Sr3PbO4 (space group Amm2), +1.5% biaxial strain in the (100) plane by MGGAC => computed lowest direct band-gap energy E$_{dir}$ 2.375 eV
Sc$_{3}$BiSeTe$_{5}$ (space group No. 8), (100) biaxial strain, ε = -2% by M05-2X => computed lowest direct band-gap energy E$_{dir}$ 3.518 eV